Within r2SCAN+D3(BJ), InSb3STe5 [Pm, monoclinic] is found to have a mean atomic volume of 31.1 Å³/atom.
Within r2SCAN, YMn2Sn2 [Fmmm, orthorhombic] (remark: doubtful: the cells may be in different spin or electronic states, so their differences needn't come from the stated change) is found to have a mean atomic volume of 22.5 Å³/atom.
Within HSE06, TlGa3Al2P6 [P3m1, trigonal] is found to have a mean atomic volume of 21.4 Å³/atom.
Within SevenNet-l3i5 (machine-learned potential), Al3PAs2 [P3m1] is found to have a mean atomic volume of 22.5 Å³/atom.
CaMgAu2 [P4/mmm] was studied in r2SCAN, where its mean atomic volume equals 20.5 Å³/atom.
MgY2Cu [P4/mmm] was studied in MACE-MPA-0 (machine-learned potential), where its mean atomic volume equals 24.4 Å³/atom.
Zr2PtH2 [I4/mmm] was studied in LDA, where its mean atomic volume equals 12.4 Å³/atom.
Within r2SCAN+SOC, YInSe2 [R-3m, rhombohedral] is found to have a mean atomic volume of 28.6 Å³/atom.
Within r2SCAN, Ca2AuCu3 [Cm, monoclinic] is found to have a mean atomic volume of 19.2 Å³/atom.
Cd3ZnSe4 [I-42m, tetragonal] was studied in sX-LDA, where its mean atomic volume equals 26.4 Å³/atom.
Within SOGGA11, wurtzite magnesium selenide (under biaxial strain of +1.2% in the (10-10) plane) is found to have a mean atomic volume of 27.7 Å³/atom.
BeCd3TeS3 [R3m, rhombohedral] was studied in HSE12, where its mean atomic volume equals 24.2 Å³/atom.
Mn2AlGe [I4mm, tetragonal] was studied in r2SCAN+rVV10 (remark: doubtful: the cells may be in different spin or electronic states, so their differences needn't come from the stated change), where its mean atomic volume equals 13.2 Å³/atom.
In3GaSe6 [R3, rhombohedral] was studied in PBEsol, where its mean atomic volume equals 24.3 Å³/atom.
Sr2AlNbO6 [Fm-3m] was studied in PBEsol, where its mean atomic volume equals 11.7 Å³/atom.
Within r2SCAN, In4AlPAs4 [Imm2, orthorhombic] ([100] axis strained uniaxially by +3%) is found to have a mean atomic volume of 27.1 Å³/atom.